First-principles data

DFT-r2SCAN predicts that trigonal As1 Cu1 H1 La1 (P3m1) has an energy of formation of -1.00 eV per atom.
DFT-r2SCAN predicts that cubic H4 Mg1 Na2 (Fd-3m) has an energy of formation of -0.24 eV per atom.
DFT-r2SCAN gives cubic Al1 Bi1 F6 (Fm-3m) a net moment of 0.00 μB per atom.
DFT-r2SCAN gives hexagonal Ca1 Cd1 Pb1 (P-62m) a width of the hyperbolic range of photon energy of 0.00 eV, a chroma C* of 2, a lightness L* of 82, a redness a* of 0.00, a yellowness b* of 2 and a least plasma energy over polarisations of 1.99 eV.
r2SCAN+rVV10 with independent particles and HSE06's gap, at long wavelengths gives BaSnTeS (P4/nmm) a long-wave birefringence by independent particles of 1.587 and a long-wave refractive index by independent particles of 4.19.
DFT-r2SCAN predicts that monoclinic K2 Mo2 O7 (P2_1/c) has an energy of formation of -2.23 eV per atom.
r2SCAN+rVV10 predicts that ScTiP2 (R-3m) has a net moment of 0.00 μB per atom.
DFT-PBEsol predicts that tetragonal K1 Pd2 Si2 (I4/mmm) has a net moment of 0.00 μB per atom.
DFT-r2SCAN predicts that monoclinic Be1 Cl1 H1 S1 (Cc) has a volume of 17.0 Å³ per atom.
DFT-HSE06 predicts that trigonal Cl1 N1 O1 Y2 (P3m1) has a calculated band gap of 3.99 eV.
r2SCAN with independent particles and HSE06's gap predicts that trigonal As1 P1 Se3 (P3) (gap: HSE06, wavelength: 589, thickness: 50) has a spread of the onset of absorption between polarisations of 0.01 eV, an absorption coefficient at 589 nm of 23.35 per μm, a limiting solar efficiency of a film 50 nm thick of 23.5 % and an electronic permittivity by independent particles of 14.30.
r2SCAN+rVV10 gives monoclinic As1 Rb1 Se2 (P2_1/c) a net moment of 0.00 μB per atom.